First-principles data

a-InGaZnO4 obtained at a quenching rate of 270 K ps⁻¹, O atom (bonded to 2 Ga and 1 Zn; 3.87 Å from the defect) at an O vacancy (charge +2; the missing O was bonded to 1 In, 1 Ga and 2 Zn; nearest metals Ga at 2.2 Å, In at 2.4 Å, Zn at 2.7 Å, Zn at 2.9 Å and Ga at 3.3 Å)
functional: LAK on r2SCAN geometries
remark: such values missed their lab check; a learned potential made the glass
¹⁷O C_Q: 4.22 MHz